{"formula": "ordered W0.5Mo0.5O3", "sg": "R3m", "xc": "DFT-PBEsol", "E_form [eV/atom]": -2.07}
{"formula": "VMoNi14", "sg": "Imm2", "xc": "PET-OMat-S (machine-learned potential)", "E_form [eV/atom]": -0.05}
{"formula": "ZnSnHg4S2Se4", "sg": "Cm", "xc": "DFT-PBEsol", "E_form [eV/atom]": -0.26}
{"formula": "AgGaSe2 (silver selenogallate)", "sg": "P-4m2", "experimental value": "AgGaSe2 (I-42d): formation enthalpy = -239.4 kJ/mol (298 K, EMF)", "xc": "DFT-HSE06", "remark": "doubtful: it includes the strain energy of another functional's geometry", "E_form [eV/atom]": -0.55}